DFT results

Calculations on ZnMnS2 in R3m with r2SCAN yield a mh (∥ ab) of 1.8 m_e and a hole effective mass along [001] of 0.65 m_e.

With r2SCAN+rVV10, we obtain for Sr5Sn2As6 in Pbam a hole effective mass along [001] of 0.18 m_e, a hole effective mass along the b axis of 1.7 m_e and a hole effective mass along the a axis of 4.5 m_e.

Calculations on LiLuSiO4 in Pnma with r2SCAN yield a hole effective mass along the b axis of 1.7 m_e, a hole effective mass along the a axis of 4.1 m_e and a hole effective mass along [001] of 4.6 m_e.

With r2SCAN, we obtain for Fr2BaNb2O7 in C2/m a hole effective mass along the a axis of 2.1 m_e and a hole effective mass along the b axis of 2.2 m_e.